Simulation summary

We ran r2SCAN on Ni₂LuGe₂ in I4/mmm, tetragonal and found that its shear modulus of elasticity is 50.8 GPa, its Young's modulus is 135 GPa, its Poisson's ratio is 0.33, its ρ_calc is 9.43 g/cm3, its modulus of hydrostatic compression is 134 GPa and its Ranganathan–Ostoja-Starzewski anisotropy index is 0.23.